Calculated properties

YSi$_{2}$TaO$_{8}$ [I$\bar{4}$m2, no. 119] by DFT (LDA) => hole conductivity effective mass (directional harmonic mean) 2.378 m₀, polycrystalline shear modulus in the Voigt-Reuss-Hill approximation 103.1 GPa, modulus of elasticity (Hill average) 269.4 GPa, stiffness matrix element C11 440.1 GPa, stiffness matrix element C12 67.69 GPa
anatase hafnia, +1% biaxial strain in the (001) plane, other dimensions held by MACE-MPA-0+D3(BJ) (machine-learned potential) (remark: without LO-TO splitting) => ω$_{max}$(Γ) 553 cm-1; vs lab value: unstrained HfO2 (monoclinic, P21/c): highest zone-centre phonon 774 cm⁻¹ (highest Raman-active mode, Raman spectroscopy)
manganese gallate (MnGa$_{2}$O$_{4}$) [Fd$\bar{3}$m, no. 227] by DFT (r2SCAN) (remark: doubtful) => hole conductivity effective mass (directional harmonic mean) 3.500 m₀
W$_{3}$NbS$_{2}$Se$_{6}$ [Cm, no. 8], +0.8% biaxial strain in the (001) plane by PBE+D3(BJ) => lattice parameter a 25.89 Å, b-axis lattice constant 3.311 Å, lattice parameter c 5.674 Å, volumetric mass density 8.283 g/cm³, mean nearest-neighbour (NN) spacing 2.482 Å, distance from sulfur to the closest atom in its first coordination shell 2.410 Å